[DFT-r2SCAN] Ba₃Ca₃Mg₂ (C2/m): V/N = 45 A^3/atom